First-principles data

compound & case & theory & remark & result \\
\hline
amorphous In-Ga-O with In:Ga = 2:1 & In atom (bonded to 6 O at 2.09 to 2.31 Å), quenched structure 3, no defects & DFT (r2SCAN) & such values missed their lab check, which had only other elements; a learned potential made the glass & ¹¹⁵In quadrupolar coupling constant C_Q -121 MHz; EFG asymmetry parameter η 0.41 \\
InGaZnO4 quenched into the amorphous state at 3 K ps⁻¹ & In atom (bonded to 5 O; to 6 O without the defect; 1.93 Å from the defect) at an O vacancy (charge 0; the missing O was bonded to 1 In, 1 Ga and 1 Zn; nearest metals Ga at 1.6 Å, Zn at 1.6 Å, In at 1.9 Å, Ga at 3.5 Å and Ga at 3.6 Å) & HSE06 on r2SCAN geometries & such values missed their lab check, which had only other elements; a learned potential made the glass & ¹¹⁵In quadrupolar coupling constant C_Q -101 MHz \\
amorphous In-Zn-O with In:Zn = 5:1 & In atom (bonded to 6 O at 2.06 to 2.46 Å), quenched structure 5, no defects & DFT (r2SCAN) & such values missed their lab check, which had only other elements; a learned potential made the glass & ¹¹⁵In quadrupolar coupling constant C_Q 170 MHz; EFG asymmetry parameter η 0.45 \\
amorphous phase of In-Ga-Zn-O with 3:2:1 cation stoichiometry & In atom (bonded to 5 O; 2.69 Å from the defect) at an O vacancy (charge +2; the missing O was bonded to 4 In; nearest metals In at 2.3 Å, In at 2.4 Å, In at 2.6 Å, In at 2.7 Å and Ga at 3.3 Å) & HSE06 on r2SCAN geometries & such values missed their lab check, which had only other elements; a learned potential made the glass; the structure isn't a minimum in HSE06; the sign means little, as η is near 1 & ¹¹⁵In quadrupolar coupling constant C_Q -295 MHz \\
amorphous phase of In-Ga-Zn-O with 2:1:2 cation stoichiometry & In atom (bonded to 5 O; 2.79 Å from the defect) at interstitial H (charge -1; as a hydroxyl; nearest metals Zn at 2.5 Å, In at 2.7 Å, In at 2.8 Å, In at 3.0 Å and Zn at 3.1 Å) & LAK on r2SCAN geometries & such values missed their lab check, which had only other elements; a learned potential made the glass; metals trap two of the electrons, and in HSE06 such forms are almost never as stable as charge +1; includes a lasting rearrangement of the glass & ¹¹⁵In quadrupolar coupling constant C_Q 282 MHz \\
In2O3 in the amorphous state & In atom (with a share of the trapped electrons; neighbours O at 2.06, 2.24, 2.24 and 2.38 Å; nearest metal In at 3.19 Å; 3.72 Å from the defect) at interstitial H (charge -1; as a hydroxyl; nearest metals In at 2.6 Å, In at 2.7 Å, In at 2.7 Å, In at 2.8 Å and In at 2.9 Å) & HSE06 on r2SCAN geometries & such values missed their lab check, which had only other elements; a learned potential made the glass; it may ionize in a larger cell; metals trap two of the electrons, and in HSE06 such forms are almost never as stable as charge +1; includes a lasting rearrangement of the glass & ¹¹⁵In quadrupolar coupling constant C_Q -307 MHz; EFG asymmetry parameter η 0.35 \\
amorphous phase of In-Ga-Zn-O with 5:1:6 cation stoichiometry & In atom (bonded to 4 O; to 5 O without the defect; 2.33 Å from the defect) at an O vacancy with one H 3.2 Å away (charge -1; as H on metal; the missing O was bonded to 1 In, 1 Ga and 1 Zn; the metals nearest to the vacant site are In at 1.7 Å, In at 2.0 Å, In at 2.3 Å, Zn at 2.3 Å and Zn at 3.7 Å) & DFT (r2SCAN) & such values missed their lab check, which had only other elements; a learned potential made the glass; the structure isn't a minimum in HSE06; metals trap two of the electrons, and in HSE06 such forms are almost never as stable as charge +1 & ¹¹⁵In quadrupolar coupling constant C_Q 217 MHz; EFG asymmetry parameter η 0.70 \\
amorphous phase of In-Ga-Zn-O with 10:1:1 cation stoichiometry & In atom (bonded to 6 O; 2.36 Å from the defect) at an O vacancy (charge +2; the missing O was bonded to 3 In; nearest metals In at 1.8 Å, In at 2.4 Å, In at 2.5 Å, In at 3.2 Å and In at 3.3 Å) & HSE06 on r2SCAN geometries & such values missed their lab check, which had only other elements; a learned potential made the glass & ¹¹⁵In quadrupolar coupling constant C_Q -268 MHz \\
amorphous In-Ga-O with In:Ga = 3:1 & In atom (bonded to 6 O; 3.78 Å from the defect) at interstitial H (charge +1; as a hydroxyl; nearest metals Ga at 2.5 Å, In at 2.6 Å, In at 2.9 Å, In at 3.0 Å and In at 3.1 Å) & DFT (r2SCAN) & such values missed their lab check, which had only other elements; a learned potential made the glass & ¹¹⁵In quadrupolar coupling constant C_Q 280 MHz; EFG asymmetry parameter η 0.89 \\
amorphous In-Ga-Zn oxide (In:Ga:Zn = 4:1:1) & In atom (bonded to 5 O at 2.04 to 2.22 Å), defect-free, quenched sample 5 & HSE06 on r2SCAN geometries & such values missed their lab check, which had only other elements; a learned potential made the glass & ¹¹⁵In quadrupolar coupling constant C_Q 257 MHz \\
amorphous In-Zn-O with In:Zn = 2:1 & In atom (neighbours O at 2.08, 2.10, 2.21, 2.22, 2.30 and 2.33 Å; nearest metal Zn at 2.97 Å; 2.53 Å from the defect) at an O vacancy (charge +2; the missing O was bonded to 3 In and 1 Zn; nearest metals In at 2.0 Å, Zn at 2.4 Å, In at 2.5 Å, In at 2.6 Å and Zn at 3.2 Å) & DFT (r2SCAN) & such values missed their lab check, which had only other elements; a learned potential made the glass; the sign means little, as η is near 1 & ¹¹⁵In quadrupolar coupling constant C_Q 178 MHz; EFG asymmetry parameter η 0.99 \\
amorphous In-Zn oxide (In:Zn = 1:2) & In atom (bonded to 5 O; to 6 O without the defect; 2.67 Å from the defect) at an O vacancy (charge +2; the missing O was bonded to 2 In and 2 Zn; nearest metals Zn at 2.3 Å, Zn at 2.3 Å, In at 2.7 Å, In at 3.0 Å and Zn at 3.0 Å) & LAK on r2SCAN geometries & such values missed their lab check, which had only other elements; a learned potential made the glass & ¹¹⁵In quadrupolar coupling constant C_Q 203 MHz \\
amorphous In-Zn oxide (In:Zn = 1:1) & In atom (with a share of the trapped electrons; neighbours O at 2.14, 2.15 and 2.20 Å; nearest metal Zn at 2.71 Å; 1.45 Å from the defect) at an O vacancy (charge 0; the missing O was bonded to 1 In and 3 Zn; nearest metals In at 1.5 Å, Zn at 1.9 Å, Zn at 2.2 Å, Zn at 2.9 Å and Zn at 3.3 Å) & DFT (r2SCAN) & such values missed their lab check, which had only other elements; a learned potential made the glass & ¹¹⁵In quadrupolar coupling constant C_Q -278 MHz; EFG asymmetry parameter η 0.80 \\
amorphous In-Ga-O with In:Ga = 1:2 & In atom (bonded to 6 O; to 5 O without the defect; 2.47 Å from the defect) at an O vacancy holding two H (charge +2; as one H on metal and a hydroxyl; the missing O was bonded to 1 In and 2 Ga; nearest metals Ga at 1.9 Å, In at 2.2 Å, Ga at 2.5 Å, Ga at 2.8 Å and Ga at 3.6 Å) & LAK on r2SCAN geometries & such values missed their lab check, which had only other elements; a learned potential made the glass & ¹¹⁵In quadrupolar coupling constant C_Q -201 MHz \\
amorphous In-Ga-Zn oxide (In:Ga:Zn = 5:1:3) & In atom (with a share of the trapped electrons; neighbours O at 2.16, 2.24, 2.28, 2.31 and 2.34 Å; nearest metal In at 3.15 Å; 1.87 Å from the defect) at an O vacancy (charge 0; the missing O was bonded to 4 In; nearest metals In at 1.8 Å, In at 1.9 Å, In at 1.9 Å, In at 3.6 Å and In at 3.7 Å) & DFT (r2SCAN) & such values missed their lab check, which had only other elements; a learned potential made the glass & ¹¹⁵In quadrupolar coupling constant C_Q 119 MHz; EFG asymmetry parameter η 0.64 \\
amorphous phase of In-Ga-Zn-O with 1:1:2 cation stoichiometry & In atom (bonded to 6 O; 2.65 Å from the defect) at interstitial H (charge +1; as a hydroxyl; nearest metals Zn at 2.4 Å, In at 2.6 Å, In at 2.7 Å, Zn at 2.9 Å and Zn at 3.0 Å) & HSE06 on r2SCAN geometries & such values missed their lab check, which had only other elements; a learned potential made the glass & ¹¹⁵In quadrupolar coupling constant C_Q 221 MHz \\
amorphous phase of In-Ga-Zn-O with 2:1:3 cation stoichiometry & In atom (bonded to 5 O; to 6 O without the defect; 2.50 Å from the defect) at an O vacancy (charge +2; the missing O was bonded to 3 In and 1 Zn; nearest metals In at 2.2 Å, Zn at 2.4 Å, In at 2.4 Å, In at 2.5 Å and Zn at 2.8 Å) & DFT (r2SCAN) & such values missed their lab check, which had only other elements; a learned potential made the glass & ¹¹⁵In quadrupolar coupling constant C_Q 189 MHz; EFG asymmetry parameter η 0.52 \\
amorphous phase of In-Ga-Zn-O with 3:1:1 cation stoichiometry & In atom (bonded to 6 O; 2.59 Å from the defect) at interstitial H (charge +1; as a hydroxyl; nearest metals In at 2.4 Å, Zn at 2.5 Å, Zn at 2.6 Å, In at 2.6 Å and In at 2.6 Å) & HSE06 on r2SCAN geometries & such values missed their lab check, which had only other elements; a learned potential made the glass & ¹¹⁵In quadrupolar coupling constant C_Q 144 MHz \\
amorphous phase of In-Ga-Zn-O with 2:1:1 cation stoichiometry & In atom (bonded to 6 O; 3.88 Å from the defect) at an O vacancy holding one H (charge -1; as H on metal; the missing O was bonded to 2 In and 1 Ga; nearest metals In at 2.0 Å, In at 2.1 Å, Ga at 2.1 Å, Zn at 2.7 Å and Zn at 3.2 Å) & DFT (r2SCAN) & such values missed their lab check, which had only other elements; a learned potential made the glass; it may ionize in a larger cell; metals trap two of the electrons, and in HSE06 such forms are almost never as stable as charge +1 & ¹¹⁵In quadrupolar coupling constant C_Q -198 MHz; EFG asymmetry parameter η 0.65 \\
amorphous In-Ga-O with In:Ga = 1:1 & In atom (neighbours O at 2.06, 2.09, 2.17, 2.17 and 2.23 Å; nearest metal In at 3.09 Å; 2.61 Å from the defect) at an O vacancy (charge +2; the missing O was bonded to 3 In and 1 Ga; nearest metals In at 2.4 Å, In at 2.4 Å, Ga at 2.5 Å, In at 2.6 Å and Ga at 3.1 Å) & LAK on r2SCAN geometries & such values missed their lab check, which had only other elements; a learned potential made the glass; includes a lasting rearrangement of the glass & ¹¹⁵In quadrupolar coupling constant C_Q 277 MHz; EFG asymmetry parameter η 0.80 \\